tetragonal Y5AuTe4 [I4/m, No. 87], (001) surface plane, 9.1 Å slab; rMS-RPBEl; density of states within about 0.2 eV of the Fermi level 0.624 states/eV per atom